## H_i near the a-Al₂O₃/a-InGaZnO₄ interface, depth of 5.2 Å in amorphous Al₂O₃ from interface 2, 1 O neighbor(s) in charge state +1, 3 Al neighbor(s) in charge state -1
DFT-HSE06 results
remark: one site in one model; one charge is only metastable; this method missed its lab check; includes rebonding
ε_vert(0→+1) − E_VBM(a-InGaZnO₄): 0.18 eV
structural relaxation energy after vertical charging, q = 0 to q = +1: 5.43 eV
mass-weighted displacement ΔQ between charge states +1 and 0: 7.4 amu^½ Å

## HNMe2 adsorbed on amorphous SiO2 with 4.1 OH per nm², coverage 0.69 per nm², intact
r2SCAN+rVV10 results
remark: this method missed its lab check; one small patch, and a learned potential made the glass; the surface is metastable, as it has a lower form; at best metastable, as a reacted form is lower in r2SCAN+rVV10
adsorption energy E_ads (negative = exothermic): -0.96 eV

## a-HfO₂ (6.7 OH/nm²), (cyclopentadienyl)tris(dimethylamido)hafnium adsorbed on a full inhibitor layer of iodoethane (bound by EtI → C2H5* + I*; 1.7 per nm²), surface cell area 1.19 nm²
HSE06-D3(BJ)//r2SCAN+rVV10 results
remark: not checked against measurements; one patch of a glass that a learned potential made
molecular ΔE_ads (negative for binding): -1.17 eV

## the reaction SiH* → H* + Si* on Rh(111) precovered with 7.9 CO per nm², 1.01 nm² cell
harmonic transition-state theory on r2SCAN+rVV10//rev-vdW-DF2 results
remark: the same calculation in rev-vdW-DF2 missed its lab check on clean surfaces' barriers; the barrier may be too high, as the path starts above the reactants' lowest state; the slab's lower magnetic state isn't used
log10 k_fwd (s⁻¹) at 200 °C: 7.4
log10 k_fwd (s⁻¹) at 300 °C: 8.4
log10 k_fwd (s⁻¹) at 400 °C: 9.2
300 °C reverse rate constant per site at unit coverages, log10(k/s⁻¹): 9.7